Calculated properties

formula, system, functional, remark, thermodynamic threshold energy at 0 K [eV]
the gas-phase dissociative electron attachment e⁻ + CuCl(C2Me2) → Cu(C2Me2) + Cl⁻, C2Me2: 2-butyne, ωB97M-V//ωB97X-D3(BJ), not checked against measurements, 1.49
the gas-phase dissociative ionization e⁻ + SiH2(NEt2) → SiH(NEt2)⁺ + H + 2 e⁻, -, PBE0-D3(BJ)//ωB97X-D3(BJ), not checked against measurements, 9.86
gas-phase dissociative ionization e⁻ + PMe2(iPr) → PMe(iPr)⁺ + CH3 + 2 e⁻, -, B2GP-PLYP-D3(BJ)//ωB97X-D3(BJ), not checked against measurements, 10.43
fragmentation of gaseous VO(NH₂) into VO and NH₂⁻ upon electron capture, -, PBE0-D3(BJ)//ωB97X-D3(BJ), not checked against measurements, 2.62